DFT results

Calculations on a (010) slab of orthorhombic RhTa5 (Cmmm, orthorhombic) (6.8 Å film) with DFT (PBEsol) yield a work function Φ of 4.8 eV. Calculations on tetragonal Al2GaLa5 (I4/mcm, tetragonal) with r2SCAN meta-GGA yield a unit-cell parameter a of 8.659 Å and a lattice constant c of 12.81 Å. With r2SCAN meta-GGA, we obtain for an antimony substitutional on arsenic (site 2 of 3) in orthorhombic Rh3VLa2As4 (C222, orthorhombic) (1 in 12) a density of states N(E) averaged over approximately E_F ± 0.4 eV of 0.466 states/eV per atom, a spin polarization near E_F of 9.11 %, a total spin moment per cell of 6.738 μ_B and a largest atomic spin magnetic moment of 2.244 μ_B. Calculations on a (010) slab of orthorhombic Cu2Ca3O5 (Immm, orthorhombic) (3.8 Å film) with HSE06 hybrid DFT (remark: doubtful: this k-mesh is coarse for a metal) yield an E_vac − E_VBM of 4.3 eV. With rev-vdW-DF2, we obtain for a (11-20) slab of hexagonal GaZnBa (P63/mmc, hexagonal) (8.7 Å film) a work function Φ of 3.1 eV. Calculations on a neutral interstitial lithium atom in monoclinic SnSi2N4 (Cc, monoclinic) (28-atom cell, from the pure elements) with r2SCAN meta-GGA yield a formation energy of 1.6 eV. With rVV10, we obtain for a sheet of ScSbSe2Te (Cm) (2 layers) a cleavage energy E_cl of 0.4 J/m^2. With HSE06 hybrid DFT, we obtain for β-trigermanium tetranitride (P63/m, hexagonal) a calculated widest band gap in the vicinity of the Fermi level of 3.703 eV and a calculated HOMO-LUMO energy gap ΔE_HL of 3.703 eV. Calculations on a (11-20) slab of rhombohedral ZnRh2Ba (R-3m, rhombohedral) (6.6 Å film) with r2SCAN meta-GGA yield a work function Φ of 3.3 eV. Calculations on a (11-20) slab of rhombohedral RhCsSe2 (R3m, rhombohedral) (5.8 Å film) with MS-PBEl (remark: doubtful: it includes the strain energy of another functional's geometry) yield a surface energy γ of 0.4 J/m^2. Calculations on monoclinic In2AuBa8 (C2/m, monoclinic) with DFT (PBEsol) yield a formation energy of -0.3 eV per atom. With PET-MAD-S 1.6 (machine-learned potential), we obtain for a neutral palladium-on-lanthanum antisite defect (18-fold site) in hexagonal Ni3PdLaB (P6/mmm, hexagonal) (36-atom cell, from the pure elements) a formation energy of 1.6 eV. With r2SCAN meta-GGA, we obtain for a (100) slab of tetragonal PbB2Se4 (I422, tetragonal) (3.7 Å film) a surface energy γ of 0.3 J/m^2. Calculations on the (110) surface of LiGaSi (F-43m) (22.6 Å film) with r²SCAN+D3(BJ)-ATM+SOC (remark: doubtful: it includes the strain energy of another functional's geometry) yield a surface energy γ of 1.2 J/m^2. Calculations on a (001) slab of ScNaGe2O6 pyroxene (10.7 Å film) with BEEF-vdW yield a calculated lowest direct bandgap of 1.862 eV. With HSE12, we obtain for a 2D slab of rhombohedral SiP (silicon monophosphide) (R3m, rhombohedral) (2 layers) a conduction-band effective mass of 0.25 m_0. With HSE06 hybrid DFT, we obtain for a (001) slab of orthorhombic InRbPo (Cmcm, orthorhombic) (13.8 Å film) an electron affinity of 2.8 eV. With SOGGA, we obtain for a neutral interstitial oxygen atom in tetragonal Cu3AgLa2As4 (P-4m2, tetragonal) (30-atom cell, from the pure elements) (remark: doubtful: it includes the strain energy of another functional's geometry) a formation energy of -2.2 eV. With DFT-LDA, we obtain for a sheet of Sn3Pt2S10 (C2/m) (1 layer) a harmonic mean of the directional hole effective masses of 0.555 m_0. Calculations on a neutral hafnium vacancy in trigonal PtHf2S6 (P-3m1, trigonal) (36-atom cell) with rVV10 (remark: doubtful: the moment doesn't fit the electron count, so bands are partly filled on this k-mesh) yield a total spin moment per cell of 1.66 μ_B and a largest atomic spin magnetic moment of 0.262 μ_B. With HSE06 hybrid DFT, we obtain for a carbon substitutional on nitrogen (next to 3 Cr and 3 Ti) in monoclinic CrMo2TiN4 (Cm, monoclinic) (1 in 16) (remark: doubtful: the cells may differ in a second way, such as a distortion that only some of them made, so their differences needn't come from the stated change) a total spin moment per cell of 2.266 μ_B and a largest atomic spin magnetic moment of 2.421 μ_B. Calculations on a titanium substitutional on scandium (5-fold site) in monoclinic AlSc3O6 (C2/m, monoclinic) (1 in 12) with r2SCAN meta-GGA yield a total spin moment per cell of 1 μ_B and a largest atomic spin magnetic moment of 0.709 μ_B. Calculations on a (100) slab of tetragonal ZnRh2Ta (I4/mmm, tetragonal) (4.1 Å film) with HISS+SOC yield a calculated E_g of 0.0 eV. With HSE12, we obtain for a slab model of the (100) surface of RuCaP (about 12 Å thick (on the ordered crystal's own axes), with Sr for the outermost Ca) a calculated E_g of 0.0 eV.